Task: estimate the r2SCAN result for NaRaScSi2O7 in P21/m.
Answer: first-neighbor distance r(Si–O) 1.61 angstrom, first-neighbor distance r(Sc–O) 2.03 angstrom, first-neighbor distance r(Na–O) 2.41 angstrom and first-neighbor distance r(Ra–O) 2.86 angstrom

Task: estimate the r2SCAN result for Zr<sub>2</sub>B in Cmcm.
Answer: d<sub>NN</sub>(B–B) 1.84 angstrom and first-neighbor distance r(Zr–B) 2.51 angstrom

Task: estimate the r2SCAN result for Li<sub>4</sub>Ca<sub>3</sub>Mn<sub>2</sub>N<sub>6</sub> in C2/m.
Answer: first-neighbor distance r(Mn–N) 1.77 angstrom, first-neighbor distance r(Li–N) 1.98 angstrom and first-neighbor distance r(Ca–N) 2.42 angstrom

Task: estimate the r2SCAN result for NaAu(NO3)4 in P21/c.
Answer: first-neighbor distance r(N–O) 1.21 angstrom, first-neighbor distance r(Au–O) 2.00 angstrom and first-neighbor distance r(Na–O) 2.42 angstrom

Task: estimate the r2SCAN result for Ti<sub>2</sub>NiPtCu<sub>2</sub>Al<sub>2</sub> in P-4m2.
Answer: first-neighbor distance r(Ti–Cu) 2.56 angstrom, first-neighbor distance r(Ti–Ni) 2.56 angstrom, first-neighbor distance r(Cu–Al) 2.57 angstrom, first-neighbor distance r(Ni–Al) 2.57 angstrom and first-neighbor distance r(Pt–Al) 2.64 angstrom

Q: What does r2SCAN+rVV10 give for Cs<sub>3</sub>LaHo<sub>2</sub>Se<sub>6</sub> in C2/m?
A: The first-neighbor distance r(Ho–Se) is 2.88 angstrom, the first-neighbor distance r(La–Se) is 3.00 angstrom and the first-neighbor distance r(Cs–Se) is 3.52 angstrom.

Task: estimate the r2SCAN result for Ti<sub>8</sub>C<sub>3</sub>As<sub>2</sub>N<sub>3</sub> in P-3m1.
Answer: first-neighbor distance r(Ti–C) 2.10 angstrom, first-neighbor distance r(Ti–N) 2.11 angstrom and first-neighbor distance r(Ti–As) 2.59 angstrom

Q: What does r2SCAN give for Ca<sub>5</sub>Ga<sub>2</sub>Sn<sub>5</sub> in C2/m?
A: The first-neighbor distance r(Ga–Sn) is 2.73 angstrom, the d<sub>NN</sub>(Sn–Sn) is 3.11 angstrom, the first-neighbor distance r(Ca–Ga) is 3.13 angstrom and the first-neighbor distance r(Ca–Sn) is 3.22 angstrom.